{"compound": "V", "space_group": "Im-3m", "method": "r²SCAN", "DOS within ~0.4 eV of EF [states/eV per atom]": 1.612, "G_VRH [GPa]": 29.99, "Young's modulus (Voigt–Reuss–Hill average) [GPa]": 85.58, "single-crystal elastic constant C11 [GPa]": 275.9, "single-crystal elastic constant C12 [GPa]": 153.6, "single-crystal elastic constant C44 [GPa]": 17.81, "experimental value": "shear modulus = 46.7 GPa (A2), Young's modulus = 131 GPa (bcc, average), C11 = 230.42 GPa (cubic, single crystal, 150 K), C12 = 119 GPa (bcc), C44 = 43.53 GPa (cubic, single crystal, 200 K)"}
{"compound": "WPt4", "space_group": "I4/m", "method": "optB86b-vdW", "DOS within ~0.4 eV of EF [states/eV per atom]": 0.841}
{"compound": "La3LuAg4O4", "space_group": "I4mm", "method": "r2SCAN+D3(BJ)", "DOS within ~0.4 eV of EF [states/eV per atom]": 0.214}
{"compound": "Nb4Si3GeSe4", "space_group": "I-42m", "method": "MVS", "DOS within ~0.4 eV of EF [states/eV per atom]": 0.395}
{"compound": "MgFe2O3", "space_group": "C2/m", "method": "WC", "remark": "not the ground state", "DOS within ~0.4 eV of EF [states/eV per atom]": 0.574, "largest on-site spin moment [μB]": 3.442}
{"compound": "Sc6Sn2SiTe3", "space_group": "C2/m", "method": "GGA-PBEsol", "DOS within ~0.4 eV of EF [states/eV per atom]": 0.345}
{"compound": "MgZnSi", "space_group": "F-43m", "method": "AM05", "DOS within ~0.4 eV of EF [states/eV per atom]": 0.118, "highest Γ-point phonon frequency of the simulation cell [1/cm]": 329.5}
{"compound": "Pb3Si5Ge8", "space_group": "R3m", "method": "GGA-PBEsol", "DOS within ~0.4 eV of EF [states/eV per atom]": 0.183, "G_VRH [GPa]": 30.01, "Young's modulus (Voigt–Reuss–Hill average) [GPa]": 76.83, "single-crystal elastic constant C11 [GPa]": 101.2, "single-crystal elastic constant C12 [GPa]": 38.63, "single-crystal elastic constant C13 [GPa]": 33.16}
{"compound": "TaWV2S8", "space_group": "Pmm2", "system": "+1.6% (010) biaxial strain", "method": "LDA", "DOS within ~0.4 eV of EF [states/eV per atom]": 0.618, "largest on-site spin moment [μB]": 0.005}
{"compound": "AlTaSe4", "space_group": "P2/c", "method": "LDA", "DOS within ~0.4 eV of EF [states/eV per atom]": 0.269}
{"compound": "In5GaS8", "space_group": "I-4", "method": "HISS", "DOS within ~0.4 eV of EF [states/eV per atom]": 0.216}
{"compound": "LaCuGa3", "space_group": "Fmm2", "method": "r²SCAN", "DOS within ~0.4 eV of EF [states/eV per atom]": 0.305}